Simulation summary

* silver zinc phosphate (space group P2_1), antisite Zn on the Ag sublattice, 2a site at (0.04, 0, -0.0): hybrid DFT (HSE06) (+1/0) charge transition level above the VBM 3.81 eV, (+1/0) charge transition level below the CBM 0.09 eV, (0/-1) charge transition level above the VBM 3.87 eV, (0/-1) charge transition level below the CBM 0.02 eV
* KCa4(BO3)3 (space group Ama2), Si on B's site, site 4b at 0.25 0.33 0.82: r2SCAN with HSE06 band edges (+1/-1) charge transition level above the VBM 4.69 eV, (+1/-1) charge transition level below the CBM 1.80 eV
* Cs3B6H12Se4Br (space group P63mc), Be on B's site, site 6c at 0.44 0.56 0.67: DD-RSH-CAM (+1/-1) charge transition level above the VBM 3.25 eV, (+1/-1) charge transition level below the CBM 3.88 eV
* lanthanum fluorocarbonate (space group P-62m), O monovacancy, on the 3g position, fractional coordinates 0.42, 0, 0.5: r2SCAN with HSE06 band edges (remark: The perfect crystal gains by a distortion that a defect or a carrier set off in another calculation, so it is probably unstable at 0 K, and these numbers are for the undistorted form) (-1/-2) charge transition level above the VBM 5.84 eV, (-1/-2) charge transition level below the CBM 1.00 eV
* orthorhombic-I hafnia, N on the O site, Wyckoff site 8c, atomic coordinates 0.13, 0.71, 0.37: r2SCAN with HSE06 band edges (+3/+2) charge transition level above the VBM 1.32 eV, (+3/+2) charge transition level below the CBM 4.65 eV, (0/-1) charge transition level above the VBM 2.40 eV, (0/-1) charge transition level below the CBM 3.57 eV
* rutile tin dioxide (space group P4_2/mnm), N on the O site: DFT (r2SCAN) (remark: N_O(+4) may not be converged; the host may rearrange around N_O(+4)) (+4/0) charge transition level above the VBM -0.21 eV
* parawollastonite (calcium metasilicate), interstitial Ca: hybrid DFT (HSE06) (remark: further charges may be stable) (+2/+1) charge transition level above the VBM 5.90 eV, (+2/+1) charge transition level below the CBM 0.81 eV, (+1/0) charge transition level above the VBM 6.12 eV, (+1/0) charge transition level below the CBM 0.58 eV
* scandium tantalate (space group Pnc2), interstitial Sc: hybrid DFT (HSE06) (remark: further charges may be stable) (+3/+2) charge transition level above the VBM 4.45 eV, (+3/+2) charge transition level below the CBM 0.79 eV, (+2/+1) charge transition level above the VBM 4.81 eV, (+2/+1) charge transition level below the CBM 0.43 eV
* Lu3B5O12 (space group Pmna), interstitial O: DD-RSH-CAM (+2/+1) charge transition level above the VBM 1.95 eV, (+2/+1) charge transition level below the CBM 7.04 eV, (+1/0) charge transition level above the VBM 2.10 eV, (+1/0) charge transition level below the CBM 6.89 eV, (0/-1) charge transition level above the VBM 4.78 eV, (0/-1) charge transition level below the CBM 4.21 eV
* WZ gallium arsenide, C on the As site: hybrid DFT (HSE06) (0/-1) charge transition level above the VBM 0.04 eV, (0/-1) charge transition level below the CBM 1.31 eV [experiment: GaAs (F-43m): defect level above the valence band = 0.027 eV (for C, acceptor); GaAs (cubic, F-43m): defect level above the valence band = 26 meV (for C, 298 K, acceptor)]
* Zr5Ti7O24 (space group Pc), Nb on the Zr site, 2a site at (0, 0.08, 0): r2SCAN with HSE06 band edges (+1/0) charge transition level above the VBM 4.09 eV, (+1/0) charge transition level below the CBM 0.75 eV
* Cu3P4S3Br3 (space group Pnma), O on the Br site, on the 8d position, fractional coordinates 0.2, 0.05, 0.84: hybrid DFT (HSE06) (0/-1) charge transition level above the VBM 1.18 eV, (0/-1) charge transition level below the CBM 1.52 eV